First-principles data

| Crystal | Space group | Case | Theory | Calculated widest gap in the density of states around E<sub>F</sub> [eV] | Calculated energy of the lowest unoccupied state relative to the highest occupied state [eV] |
|---|---|---|---|---|---|
| tetragonal ZnGa<sub>2</sub>SiAs<sub>4</sub> | I-42m, tetragonal | germanium replacing gallium (Ge<sub>Ga</sub>), 1 of 10 replaced | DFT (PBEsol) | 0.569 | 0.000 |